First-principles data

Compound  System  Functional  Remark  Result
α-cristobalite SiO2(101) with 4.9 single silanols per nm²  etch step (*O)3GeF + HCl(g) → (*O)2GeClF + *OH (HCl breaking the Ge-O back bond; Ge in place of the reacting Si atom), 1.63 nm² cell  r²SCAN+rVV10  charges from the smooth valence density  total Bader charge of the gas-derived atoms at the transition state -0.01 e; net Bader charge on the atoms originating from the gas, with the products adsorbed 0.19 e
β-Si3N4(0001) with 6.0 NH2 and 6.0 NH per nm²  etch step (*N)2HfF2 + H2O(g) → (*N)HfF2(OH) + *NH (H2O breaking the Hf-N back bond; once the site has reacted with 1 HF; Hf in place of the reacting Si atom; the site also has a dative bond to *NH; the site also has a dative bond to *NH2), 1.50 nm² cell  r²SCAN+rVV10  charges from the smooth valence density  net Bader charge on the atoms originating from the gas, with the products adsorbed -0.19 e
bixbyite In₂O₃(111) after fluorination to 3.4 bridging F atoms per nm²  etch step *InF2 + HCl(g) → *InF2-Cl + H (on 1 O) (HCl splitting its H-Cl bond), supercell cross-section 1.78 nm²  r²SCAN+rVV10  charges from the smooth valence density  net Bader charge on the atoms originating from the gas, with the products adsorbed 0.08 e